Simulation summary

* Hf₃K₂Se₆ in P3̄1m: r²SCAN (remark: with most of the surface rearranged) ⟨γ⟩_Wulff 0.33 J/m2, area fraction of the dominant facet family in the Wulff shape 65 %, ECS flatness 1.061, particle elongation (Gibbs–Wulff construction) 1, equilibrium morphology sphericity 0.87, formation energy of a 5 nm nanoparticle -1.471 eV atom⁻¹
* CsCeS2 in R-3m, (10-14) surface: r²SCAN E_vac − E_VBM 2.73 eV
* Ba2BiInSe5 in Cmc21: r²SCAN+rVV10 particle elongation (Gibbs–Wulff construction) 1.02
* Zr₄CN₃ in R3̄m, In at infinite dilution: r²SCAN In solution enthalpy 2.69 eV, E_sol(In) at the solubility limit 2.69 eV, In-induced volume change per dopant atom 1.6 Å³
* In₃Pt₁₂Ti in P4/mmm: r²SCAN bulk modulus 227 GPa
* ScP5 in P21/m: optB86b-vdW ρ 3.01 g/cm³, energy relative to the most stable decomposition products 30 meV atom⁻¹
* Ti2Ta3Mo4 in I4/mmm, (001) surface, slab: large: RPBE CO adsorption energy (RPBE) -2.724 eV
* Ga₂CoZr₆ in P6̄2m: r²SCAN bulk modulus 113 GPa
* Ruddlesden-Popper Ba2SnO4 in I4/mmm, (001) surface: r²SCAN+rVV10 surface energy γ 0.70 J/m2
* Ru2Ge3 in P-4c2, interstitial Ag: r²SCAN ΔV on adding one Ag atom 13.7 Å³, change in total magnetization of the cell upon insertion of one Ag atom 0.00 Bohr magnetons
* MgO₂ in Pa3̄: r²SCAN bulk modulus 143 GPa
* BiAgCs₂F₆ in Fm3̄m, (100) facet, against: InP: band alignment (HSE06, as a correction to r²SCAN+rVV10) (remark: about 1.3 eV more on a face of like energy) HSE06 hole injection barrier from InP -0.48 eV, HSE06 min(CBO, VBO) vs. InP -0.48 eV
* BiTa3O9 in Pnma: DD-r²SCANH with spin-orbit coupling energy by which the lowest direct gap exceeds the band gap with the DD-r2SCANH functional 0.00 eV
* Sn₂Er₂O₇ in Fd3̄m, V_O (q = 0): r²SCAN (remark: 4f moments left out) total magnetic moment difference (cell with one vacancy minus perfect cell) 0.00 Bohr magnetons
* BaGe7N10 in Pc: HSE06 theoretical band gap E_g 3.87 eV
* ReSn₈Mg₇Cu₁₆Te₃₂ in I4̄2m: r²SCAN+rVV10 net magnetization 0.00 μ_B/atom
* SnTi₃N in Pm3̄m: r²SCAN bulk modulus 151 GPa
* CuGdKO₃ in P2₁/m: r²SCAN+U+rVV10 bulk modulus 90 GPa
* TlHgEu₂ in Fm3̄m: r²SCAN+rVV10 particle elongation (Gibbs–Wulff construction) 1, ECS flatness 1, ⟨γ⟩_Wulff 0.843 J/m2, formation energy of a 5 nm nanoparticle -0.415 eV atom⁻¹, equilibrium morphology sphericity 0.94
* monoclinic ZrLi₂O₃ in C2/c: r²SCAN0 E_f -3.01 eV atom⁻¹; vs experiment: formation enthalpy -1762.3 kJ/mol (298 K)
* InPtSr in Pnma: r²SCAN net magnetization 0.00 μ_B/atom
* LiC12 in P6/mmm: r²SCAN+D4 E_f -0.01 eV atom⁻¹
* Ga₄Sb₃As in P4̄3m, Mgᵢ: a hydrogen-like model (on r²SCAN+rVV10's band mass) (remark: a hydrogen-like estimate) E_C − E_D 0.01 eV, min(E_T − E_V, E_C − E_T) for the deepest defect level 0.04 eV
* Al₂₈BC₂₁ in R3, no spin: r²SCAN E_f -0.15 eV atom⁻¹